formula; symmetry; system; experiment; method; remark; result
Ba2ZrTiO6; P4/mmm; started as P4mm; -; MACE-MPA-0 (machine-learned potential); -; average volume per atom 14.3 Å³ per atom
GaSc₃Si; Pm3̄m; -; -; PET-OMAD-S (machine-learned potential); -; average volume per atom 23.7 Å³ per atom
FeSi; Fm3̄m; -; FeSi (P213): formation enthalpy = -80.33 kJ/mol (298 K); RPBE; not the ground state; ΔHf 0.29 eV/atom
Sn3GeSSe7; -; sheet; -; DFT (PBEsol); -; "unit-cell parameter a 3.726 Å; unit-cell parameter b 12.88 Å; mean nearest-neighbour (NN) spacing 2.609 Å; vertical height h between the lowest and highest atoms 3.301 Å; shortest S–X distance (X in the first shell) 2.412 Å; maximum distance from S to its first-shell neighbors 2.593 Å"
SnSi2O6; C222; on the lattice of GeSi2O6; -; DFT (PBE); -; calculated minimum direct energy gap 3.673 eV
MoW4; C2/m; -; -; DFT (PBE); -; average nearest-neighbor distance at the 8-coordinate Mo site 2.753 Å
Hg₂Mg₂S₃Se; P3m1; -; -; SevenNet-l3i5 (machine-learned potential); -; ΔHf -0.75 eV/atom
Mn₂K₂CsO₄; Fddd; -; -; PBE+U; -; "unit-cell parameter a 6.054 Å; unit-cell parameter b 11.86 Å; c 18.40 Å"